With RPBE on rescaled PBEsol geometries, we obtain for adsorbed I* on the (111) facet of copper in Fm-3m, No. 225 (unreconstructed stepped (332) surface, 11.7 Å wide terraces, close-packed B steps with triangular microfacets, I adsorbed in hcp hollows at the step every 7.6 Å, each bound to 1 edge Cu and 2 terrace Cu) (remark: not checked against measurements) a ΔE vs. lowest-energy terrace site of -0.10 eV.